{"formula": "Mg2NiO3", "sg": "No. 71", "xc": "HSE06 hybrid DFT", "theoretical direct gap E_g^dir [eV]": 5.33}
{"formula": "AgReO4", "sg": "Pmn21", "xc": "HSE06 hybrid DFT", "theoretical direct gap E_g^dir [eV]": 4.14, "theoretical band gap with SOC [eV]": 3.77, "theoretical direct gap E_g,dir with spin-orbit coupling included [eV]": 4.04}
{"formula": "C20H10CoN12", "sg": "No. 2", "xc": "HSE06 hybrid DFT", "theoretical direct gap E_g^dir [eV]": 3.56}
{"formula": "Rb2CaCl3F", "sg": "No. 71", "xc": "HSE06 hybrid DFT", "theoretical direct gap E_g^dir [eV]": 6.58, "theoretical band gap with SOC [eV]": 6.57}
{"formula": "CsNbS6", "sg": "No. 9", "xc": "HSE06 hybrid DFT", "theoretical direct gap E_g^dir [eV]": 2.74, "theoretical band gap with SOC [eV]": 2.65}
{"formula": "BaCrF5", "sg": "No. 15", "xc": "HSE06 hybrid DFT", "theoretical direct gap E_g^dir [eV]": 4.99}
{"formula": "LaAs2", "sg": "No. 14", "xc": "HSE06 hybrid DFT", "theoretical direct gap E_g^dir [eV]": 1.21, "theoretical band gap with SOC [eV]": 0.37}
{"formula": "Pa2O4S", "sg": "No. 166", "xc": "HSE06 hybrid DFT", "theoretical direct gap E_g^dir [eV]": 2.56, "theoretical band gap with SOC [eV]": 2.08, "theoretical direct gap E_g,dir with spin-orbit coupling included [eV]": 2.22}
{"formula": "Pt2SnSe6", "sg": "No. 12", "xc": "GW (G0W0 from r2SCAN)", "theoretical direct gap E_g^dir [eV]": 1.69, "quasiparticle renormalization factor Z at the VBM": 0.75, "QP renormalization factor Z_CBM": 0.76, "theoretical band gap with SOC [eV]": 1.11, "theoretical direct gap E_g,dir with spin-orbit coupling included [eV]": 1.67}
{"formula": "Ac2MgFeO6", "sg": "No. 12", "xc": "HSE06 hybrid DFT", "theoretical direct gap E_g^dir [eV]": 1.76, "theoretical band gap with SOC [eV]": 1.51}
{"formula": "TlCuF2", "sg": "No. 11", "xc": "HSE06 hybrid DFT", "theoretical direct gap E_g^dir [eV]": 3.44, "theoretical band gap with SOC [eV]": 3.23, "theoretical direct gap E_g,dir with spin-orbit coupling included [eV]": 3.35}
{"formula": "TbScS3", "sg": "No. 62", "xc": "HSE06 hybrid DFT", "remark": "4f levels left out", "theoretical direct gap E_g^dir [eV]": 2.94}
{"formula": "ZnCrO3", "sg": "No. 15", "xc": "HSE06 hybrid DFT", "theoretical direct gap E_g^dir [eV]": 1.77}
{"formula": "RbCe2Br6", "sg": "C2/c", "xc": "r2SCAN+U", "theoretical direct gap E_g^dir [eV]": 0.19}
{"formula": "C12H18Dy2N2NiO20", "sg": "No. 2", "xc": "HSE06 hybrid DFT", "remark": "4f levels left out", "theoretical direct gap E_g^dir [eV]": 4.55}
{"formula": "Na2Rh2ZrO6", "sg": "No. 12", "xc": "HSE06 hybrid DFT", "theoretical direct gap E_g^dir [eV]": 3.63, "theoretical band gap with SOC [eV]": 3.52}
{"formula": "Sr2LuUO6", "sg": "No. 225", "xc": "r2SCAN+U", "theoretical direct gap E_g^dir [eV]": 2.92, "theoretical band gap with SOC [eV]": 2.67}
{"formula": "ZrSnO4", "sg": "I41/a", "xc": "r2SCAN meta-GGA", "theoretical direct gap E_g^dir [eV]": 3.95, "theoretical band gap with SOC [eV]": 3.95}
{"formula": "Rb2Ag2ZrTeS3", "sg": "P1", "xc": "r2SCAN+rVV10", "theoretical direct gap E_g^dir [eV]": 2.47, "theoretical band gap with SOC [eV]": 2.24}
{"formula": "GeBrF", "sg": "No. 11", "xc": "HSE06 hybrid DFT", "theoretical direct gap E_g^dir [eV]": 3.62, "theoretical band gap with SOC [eV]": 3.27}
{"formula": "Tl6PoO6", "sg": "No. 148", "xc": "HSE06 hybrid DFT", "theoretical direct gap E_g^dir [eV]": 2.16, "theoretical band gap with SOC [eV]": 2.05, "theoretical direct gap E_g,dir with spin-orbit coupling included [eV]": 2.13}
{"formula": "Pb2TiF8", "sg": "C2/m", "xc": "HSE06 hybrid DFT", "theoretical direct gap E_g^dir [eV]": 4.65, "theoretical band gap with SOC [eV]": 4.62, "theoretical direct gap E_g,dir with spin-orbit coupling included [eV]": 4.62}
{"formula": "Ta2VS6", "sg": "No. 12", "xc": "HSE06 hybrid DFT", "theoretical direct gap E_g^dir [eV]": 0.54}
{"formula": "RbSb3Se5", "sg": "No. 62", "xc": "HSE06 hybrid DFT", "theoretical direct gap E_g^dir [eV]": 1.20, "theoretical band gap with SOC [eV]": 1.10, "theoretical direct gap E_g,dir with spin-orbit coupling included [eV]": 1.12}